When Bi4UY3 (Pm-3m, cubic) is calculated with r²SCAN, the net spin moment is 0.36 μB/atom. When the (010) face of fergusonite NbGdO4 (5.5 Å thick film) is calculated with HISS, the net spin moment is 1.17 μB/atom. When the (11-20) face of MnScCsBr6 (P312, trigonal) (6.8 Å thick film) is calculated with PBEsol, the net spin moment is 0.56 μB/atom. We ran HISS on Co5Pd (P-3m1) (remark: doubtful: the cells may be in different spin or electronic states, so their differences needn't come from the stated change) and found that its net spin moment is 1.68 μB/atom. We ran PBEsol on the (010) face of NiFe5 (C2/m, monoclinic) (3.6 Å thick film) (remark: not the ground state) and found that its net spin moment is 2.40 μB/atom. We ran optB86b-vdW on the (0001) surface of Fe2Ga3 (P-3m1) (19.5 Å film) and found that its net spin moment is 0.80 μB/atom. When Mn2TaHf (P4/mmm, tetragonal) is calculated with LDA, the net spin moment is 0.00 μB/atom. When the (100) face of Co3FeSc4 (I4/mmm, tetragonal) (6.5 Å thick film) is calculated with r2SCAN+rVV10, the net spin moment is 0.40 μB/atom.